Calculated properties

At the MACE-MPA-0 (machine-learned potential) level, the (110) surface of Rb2Ni3S4 (Fmmm) (5.0 Å film) shows a surface energy of 0.7 J/m².
According to PET-OMat-S (machine-learned potential), a (110)-oriented Pb3SnSe3Te surface (P4mm) (12.6 Å thick film) has a surface energy of 0.1 J/m².
According to GGA-PBEsol, a (11-20)-oriented Gd2CCl surface (R-3m) (7.3 Å thick film) has a surface energy of 1.3 J/m².
According to r²SCAN, the (110) surface of LaY4Au5 (P4/mmm) (10.0 Å film) has a surface energy of 1.0 J/m².